DFT results

- InCuAgAu<sub>2</sub> (R3m): DFT-HSE06 density of states within about 0.2 eV of the Fermi level 0.294 states/eV per atom
- V<sub>2</sub>Ti, (10-10)-oriented film, about 13 Å thick, with Zn for the outermost V: HSEsol density of states within about 0.2 eV of the Fermi level 0.901 states/eV per atom
- (001) Ir<sub>2</sub>O<sub>2</sub>F<sub>3</sub> surface (C2/c), 5.4 Å film: DFT-r2SCAN density of states within about 0.2 eV of the Fermi level 0.685 states/eV per atom
- Co<sub>2</sub>TiSe<sub>3</sub> (P2<sub>1</sub>/m), 2D sheet, 1 layer: DFT-r2SCAN (remark: doubtful) density of states within about 0.2 eV of the Fermi level 0.338 states/eV per atom